Computed values

transition-state theory on ωB97M-V//r2SCAN+rVV10 gives the reaction N-H* + HfCp2Me2 → N-Hf(C5H5)2Me* + CH4 (HfCp2Me2 = bis(cyclopentadienyl)dimethylhafnium) on amorphous Si3N4 with 4.3 NH2 and 4.3 NH per nm² (1.16 nm² cell, gas at 10 Pa) (remark: r2SCAN+rVV10 missed its lab check on sticking probabilities; its edge-sharing tetrahedra may be unusually reactive; one patch of a glass that a learned potential made; the slab has a lower form) a log10 of the net rate per site in s⁻¹, ignoring competing reactions (150 °C) of -4.9, a log10 of the net rate per site in s⁻¹, ignoring competing reactions (250 °C) of -4.5, a log10 of the net rate per site in s⁻¹, ignoring competing reactions (350 °C) of -4.3 and a log10 of the net rate per site in s⁻¹, ignoring competing reactions (450 °C) of -4.1.

optB88-vdW//r2SCAN+rVV10 gives MoO2Cl2 adsorbed on a full inhibitor layer of CF3COOH (bound by CF3COOH → C2OF3* + O* + ½ H2; 3.9 per nm²), less one molecule per cell, on clean (110) facet of Mo (1.54 nm² supercell) (remark: not checked against measurements) a molecular adsorption energy (negative if bound) of -1.96 eV.